Formula, System, Method, Remark, O 1s BE shift vs. the defect-free film's O mean (average of 21 sites) [eV], O 1s BE shift vs. the defect-free film's O mean (lowest of 21 sites) [eV], O 1s core-level binding energy shift relative to the O average in the defect-free film (maximum over 21 sites) [eV], "Mean core-level binding-energy shift ΔEB of O 1s (4 sites bonded to 2 In and 2 Zn, zero at the O average of the defect-free film) [eV]", "Mean core-level binding-energy shift ΔEB of O 1s (10 sites bonded to 1 In and 3 Zn, zero at the O average of the defect-free film) [eV]", "Average O 1s chemical shift for oxygen bonded to 4 Zn (4 sites, relative to the mean oxygen binding energy in the defect-free film) [eV]"
amorphous InZnO_x (In/Zn = 1/3), O atom (of those within 4 Å) whose 1s level changes most at an O vacancy holding one H (charge +1), LAK ΔSCF on r²SCAN geometries, "not checked against measurements; a learned potential made the glass; without the cell's charged background, about 0.2 eV higher per unit of positive charge; some sites aren't minima in HSE06; some sites include a lasting rearrangement of the glass", 0.21, -0.47, 0.58, 0.18, 0.23, 0.30